DFT (r2SCAN) run on SrPdGaAl in R3m, No. 160 finished: ε″ (interband, 0.5 eV) = 44, ε″ (interband, 0.75 eV) = 31, ε″ (interband, 1 eV) = 21, ε″ (interband, 1.25 eV) = 14, ε″ (interband, 1.5 eV) = 8.3, ε″ (interband, 2 eV) = 5.2
DFT (r2SCAN) run on Ac2AsH3 in C2/m, No. 12 finished: E above hull = 45 meV atom⁻¹, cohesive energy E_c = 3.82 eV per atom, density ρ = 7.58 g/cm^3, formation energy per atom including spin-orbit coupling = -0.999 eV per atom
DFT (r2SCAN) run on AgSnIrS3 in Cmcm, No. 63 finished: N(E_F) with SOC = 0.07 per eV per atom
DFT (r2SCAN) run on LaY5Se6 in C2/m, No. 12 finished: electronic density of states at the Fermi level N(E_F) = 0.53 per eV per atom
DFT (r2SCAN) run on ZrNbZn6 in P4/mmm finished: formation enthalpy = -0.2 eV per atom
r²SCAN shifted to the HSE06 gap run on K2(OH)Cl in P21/m, No. 11 finished: direct-transition absorption onset at α = 1 × 10⁴ cm⁻¹ = 5.63 eV, computed absorption edge offset above E_g = 0.14 eV, direct-transition absorption onset at α = 10 × 10⁴ cm⁻¹ = 7.30 eV, 589 nm absorption coefficient due to k-conserving transitions = 0.00 per μm, ideal solar cell efficiency η (thickness L = 0.5 μm, direct absorption) = 0.0 %
DFT (r2SCAN) run on Zr2C in P-3m1, No. 164 finished: unscreened plasma frequency = 2.80 eV, rms Fermi velocity ⟨v_F²⟩^(1/2) = 3.31 ×10⁵ m/s, ρ_0λ product = 22.7 ×10⁻¹⁶ Ω m², ħω_p,min = 1.96 eV, largest principal value of ω_p = 3.14 eV, resistivity–mean free path product along the best axis = 19.8 ×10⁻¹⁶ Ω m²
DFT (r2SCAN) run on Ca4Ti4GeSi3O20 in P1, No. 1 finished: electron DOS mass m_de = 2.7 m0, N_c at room temperature = 1.1e+20 cm⁻³, gap to the next-higher conduction band = 0.06 eV, hole effective mass m_h* = 3.7 m0, density of states effective mass of holes = 6.2 m0, N_v at room temperature = 3.9e+20 cm⁻³
DFT (r2SCAN) run on CaIr2ZnSi in P4/nmm, No. 129 finished: C_abs/V of a small sphere in water (400–700 nm) = 16 μm²/μm³, C_abs/V of a small sphere in water (700–1350 nm) = 4.3 μm²/μm³
r²SCAN+rVV10 run on RaSe3 in P-421m, No. 113 finished: E above hull = 0.0 meV atom⁻¹, cohesive energy E_c = 3.66 eV per atom, density ρ = 6.43 g/cm^3, formation energy per atom including spin-orbit coupling = -1.215 eV per atom
r²SCAN+rVV10 run on BiIn2Te3 in Immm, No. 71 finished: unscreened Drude plasma energy = 4.32 eV, minimum unscreened plasma energy over polarizations = 3.99 eV, lowest plasmon energy = 14.48 eV, −ε′/ε″ (633 nm) = 0.16, percentage of solar radiation absorbed by an opaque slab = 36 %, visible light transmittance of a 10 nm film = 18 %
DFT (r2SCAN) run on LiMg3Rh2 in P-3m1, No. 164 finished: distance between the nearest magnesium and rhodium atoms = 2.63 Å, distance between the nearest lithium and magnesium atoms = 2.72 Å